Simulation summary

solid Ni(hfac)2(MeCN)2, molecular crystal, space group Cmce, 2 formula units per primitive cell / rev-vdW-DF2 / mean Ni-N bond length 2.001 Å / mean Ni-O bond length 2.027 Å / shortest intermolecular O-H contact 2.38 Å / shortest intermolecular C-C contact 3.31 Å / shortest intermolecular N-C contact 3.34 Å / shortest intermolecular Ni-C contact 4.11 Å